We ran binary-encounter-Bethe (BEB) theory on Hartree-Fock orbitals with an ωB97M-V threshold on gaseous AsMe2(SiMe3) (name: dimethyl(trimethylsilyl)arsine) (remark: not checked against measurements) and found that its total electron-impact ionization cross section at 8 eV is 0.00112 Å², its total electron-impact ionization cross section at 10 eV is 0.655 Å², its total electron-impact ionization cross section at 12 eV is 1.55 Å², its total electron-impact ionization cross section at 15 eV is 3.62 Å², its total electron-impact ionization cross section at 20 eV is 8.81 Å² and its total electron-impact ionization cross section at 30 eV is 16.0 Å². We ran PBEsol on r²SCAN geometries on an excess B atom in non-crystalline ZrB<sub>2</sub> (relaxed from the largest voids, mean over sites) (remark: not checked against measurements; a learned potential made the glass) and found that its dissolution energy relative to bulk B is -0.54 eV. When the reaction CoO(EtCp)* → CoO* + (EtCp)* on Co(0001) is calculated with harmonic transition-state theory on r²SCAN+rVV10//rev-vdW-DF2 (remark: the same calculation in rev-vdW-DF2 missed its lab check on barriers; the saddle has no imaginary mode on a rigid slab; its magnetic state may differ from rev-vdW-DF2's; the barrier may be far too high, as the path may not begin at the reactant's lowest pose), the log10 of the forward rate constant in s⁻¹ at 200 °C is 3.6, the log10 of the forward rate constant in s⁻¹ at 300 °C is 5.1, the log10 of the forward rate constant in s⁻¹ at 400 °C is 6.2 and the log10 k<sub>b</sub> (s⁻¹ per site, unit coverages) at 300 °C is 6.8. We ran transition-state theory with Eckart tunneling on ωB97M-V//ωB97X-D3(BJ) on the gas-phase protolysis WO2Cl2 + CH3CH2OH → WO2(CH3CH2O)Cl + HCl (remark: this method missed its lab check on rates) and found that its log10 per-collision reaction probability (HPL, 100 °C) is -7.6, its log10 per-collision reaction probability (HPL, 200 °C) is -7.3, its log10 per-collision reaction probability (HPL, 300 °C) is -7.0 and its log10 per-collision reaction probability (HPL, 400 °C) is -6.8. When an O atom (bonded to 3 Ga and 1 Zn; 3.75 Å from the defect) at interstitial H (charge -1; as a hydroxyl; nearest metals Ga at 2.4 Å, Zn at 2.5 Å, Zn at 2.6 Å, Zn at 2.6 Å and Ga at 2.7 Å) in a-Ga-Zn-O (cation ratio Ga:Zn = 2:1) is calculated with LAK on r²SCAN geometries (remark: such values missed their lab check; a learned potential made the glass; metals trap two of the electrons; includes a lasting rearrangement of the glass), the nuclear quadrupole coupling constant C_Q of ¹⁷O is -2.39 MHz. When a Zn atom (neighbours O at 1.96, 2.08, 2.09 and 2.22 Å; H at 1.88 Å; nearest metal Zn at 2.96 Å; 1.88 Å from the defect) at an O vacancy holding one H (charge +1; as H on metal; the missing O was bonded to 4 Zn; nearest metals Zn at 1.9 Å, Zn at 2.0 Å, Zn at 2.0 Å, Zn at 3.0 Å and Zn at 3.5 Å) in amorphous In-Zn oxide (In:Zn = 1:3) is calculated with LAK on r²SCAN geometries (remark: such values missed their lab check; a learned potential made the glass), the QCC C_Q for Zn-67 is 13.5 MHz and the EFG tensor asymmetry is 0.69. We ran rev-vdW-DF2//r²SCAN+rVV10 on hydroxylated MgO(111), with 13.1 bridging OH per nm², after adsorbing 6.6 HCl per nm² (0.92 nm² cell) (remark: a rebuilt layer, which a real surface needn't reach) and found that its ΔV<sub>vac</sub> relative to the unmodified surface, referenced to the bulk-like potential in the slab interior is 3.77 eV. When decomposition of AlH(CH<sub>3</sub>)<sub>2</sub>* to Al(CH<sub>3</sub>)<sub>2</sub>* + H* on Al/Ni-terminated NiAl(110) preloaded with 3.7 (Cp)/nm² (1.64 nm² cell) is calculated with rev-vdW-DF2 (remark: this method missed its lab check on clean surfaces' barriers; the layer rearranges into a higher form than its reference, and a lower one may exist; any barrier to entering the layer is left out), the transition-state energy relative to the gas-phase reactant is -0.96 eV. We ran rev-vdW-DF2 on the band of the bend of SH bonded to Ge and Hf (the lower in wavenumber of 2 such; one mode per cell) at the reacting site after the step S-H* + HfCl4 → S-HfCl3* + HCl on Ge(100)-(2×1), with one SH and one H on each dimer, and every SH on the same side of the row (1.3 nm² cell) (remark: not checked against measurements; the product may have lower forms) and found that its IR band intensity per simulation cell (electric field along the surface normal) is 0.1 km/mol. When a Ca substitutional on Al in cubic ordered AlSb<sub>0.75</sub>As<sub>0.25</sub> (P-43m) (an ordered alloy, in the growth that favours it most, with chemical potentials relative to the elements of -2.25 eV for Ca and -0.48 eV for Al) is calculated with r²SCAN+rVV10 with HSE06 band edges (remark: not converged with the cell's size; not checked against measurements), the defect formation energy ΔH<sub>D</sub>,q (q = 0, E<sub>F</sub> = E<sub>V</sub>) is 2.23 eV. We ran HSE06 (relaxed in HSE06) on vacant O site in amorphous In–Zn oxide (In:Zn = 1:2) (156-atom sample no. 5) (remark: a learned potential made the glass; not checked against measurements; corrected for the glass's own relaxation) and found that its long-range diffusion barrier relative to the most stable site, q = +2 is 1.55 eV. We ran r²SCAN+rVV10//rev-vdW-DF2 on the reaction Ru(EtCp)2* → Ru(EtCp)* + (EtCp)* on Ru(10-15) precovered with 5.9 NH per nm² (1.69 nm² cell) (remark: the same calculation in rev-vdW-DF2 missed its lab check on clean surfaces' barriers; the barrier may be too high, as the path starts above the reactants' lowest state; the layer rearranges into a higher form than its reference, and a lower one may exist; the search may have missed a lower arrangement of the layer) and found that its transition-state energy relative to the gas-phase reactant is -1.09 eV and its E<sub>TS</sub>(covered) − E<sub>TS</sub>(clean), both relative to the gas phase is 2.47 eV.